DFT results

## orthorhombic MgPd2Si in Pnma
DFT-r2SCAN results
spectral width of the indefinite-permittivity range: 0.00 eV
mean ε2 over 800–2500 nm (interband only, no Drude term): 35

## Mg4Rh2AgAu in R-3m
DFT-r2SCAN results
spectral width of the indefinite-permittivity range: 0.00 eV
mean ε2 over 800–2500 nm (interband only, no Drude term): 21

## tetragonal NiPd4Cu in P4/mmm
DFT-r2SCAN results
spectral width of the indefinite-permittivity range: 0.00 eV
mean ε2 over 800–2500 nm (interband only, no Drude term): 46

## orthorhombic Pt2Cu3Ga in Pmm2
DFT-r2SCAN results
spectral width of the indefinite-permittivity range: 0.00 eV
mean ε2 over 800–2500 nm (interband only, no Drude term): 30

## La2Ir5Ge3 in Ibam
DFT-r2SCAN results
spectral width of the indefinite-permittivity range: 0.00 eV
mean ε2 over 800–2500 nm (interband only, no Drude term): 41

## orthorhombic Cu3InS4 in Pmn21
DFT-r2SCAN results
spectral width of the indefinite-permittivity range: 0.00 eV
mean ε2 over 800–2500 nm (interband only, no Drude term): 12

## monoclinic ZrCu3Zn9 in C2/m
DFT-r2SCAN results
spectral width of the indefinite-permittivity range: 0.00 eV
mean ε2 over 800–2500 nm (interband only, no Drude term): 48

## Ru4RhAl5 in P4/mmm
DFT-r2SCAN results
spectral width of the indefinite-permittivity range: 0.00 eV
mean ε2 over 800–2500 nm (interband only, no Drude term): 11